We ran HSE06-D3(BJ)//r2SCAN+rVV10 with a CCSD(T) cluster correction on the reaction O-H* + Si3H8 → O-SiH2(SiH3)* + SiH4 (first ligand exchange) on amorphous SiO2 with 4.1 OH per nm² (1.45 nm² cell) (remark: not checked against measurements; one patch of a glass that a learned potential made) and found that its E_ads before reaction (negative = bound) is -0.83 eV, its E(separated products) − E(separated reactants) is -1.34 eV, its E(adsorbed products before desorption) − E(separated reactants) is -1.51 eV and its gaseous product desorption energy is 0.16 eV.